According to GLLB-SC, Sr2SbBr (space group I41/amd) (remark: doubtful) has an electron band mass of 0.44 m₀.

At the DFT-PBEsol level, InLa3S6 (space group No. 146) shows an electron band mass of 0.97 m₀.